HSE06@PBE predicts that a neutral oxygen monovacancy (VO) in rhombohedral BiAlO3 (#161) (supercell size: 40 atoms) has a computed widest gap near the Fermi level of 1.760 eV and a computed gap between filled and empty levels of 1.560 eV.

LDA predicts that a neutral P vacancy (next to 2 B) in Al5B2P7 (Cm) (28-atom cell) has a computed widest gap near the Fermi level of 0.539 eV and a computed gap between filled and empty levels of 0.000 eV.